bare (111)-oriented iridium surface, surface Ir atom (bonded to 9 Ir, and to O of the adsorbate; 0.1 Å above the adsorbate-free surface's top heavy atom; one of 3 alike) beside the adsorbed product of the step OMe* → O* + CH3* (earlier: OMe is adsorbed alone), coverage 0.98 per nm² by r2SCAN ΔSCF on r2SCAN+rVV10 geometries (remark: the product may have lower forms) -> Ir 4f7/2 core-level binding energy relative to E$_{F}$ (calibrated against one experimental peak) 60.58 eV, Ir 4f7/2 relative binding energy (substrate line set to zero) -0.23 eV, initial-state component of the Ir 4f7/2 binding energy shift with respect to the substrate line -0.25 eV, relaxation contribution to the Ir 4f7/2 chemical shift with respect to the substrate peak 0.02 eV